First-principles data

ordered CsCaAs0.25P0.25Sb0.5 (C2, no. 5) by hybrid DFT (HSE06) => computed bandgap energy 2.23 eV
Ba2AgNiSb2 (P-6m2) by rev-vdW-DF2 => net magnetic moment μ 0.04 μB/atom
CoPd7 (Fm-3m, no. 225) by EAM (force field) (remark: without LO-TO splitting) => maximum zone-center phonon frequency (no LO-TO splitting) 230 cm-1
L12 titanium trialuminide (Pm-3m, no. 221), -3% uniaxial strain along [110], other dimensions held by DFT (r2SCAN) => lowest Γ-point phonon frequency excluding acoustic modes (imaginary reported as negative) 278.5 cm-1